Computed values

adsorbed AlH3F on Al/Ru-terminated RuAl(110) / rev-vdW-DF2 / d_min(Al–Ru), adsorbate Al to surface Ru: 2.57 Å / shortest aluminum-aluminum bond from adsorbate to surface: 2.74 Å / d_min(F–Al), adsorbate F to surface Al: 1.94 Å / d_min(H–Ru), adsorbate H to surface Ru: 1.67 Å / Al–F bond length in the adsorbate: 1.84 Å / maximum Al-H bond length within the adsorbate: 1.95 Å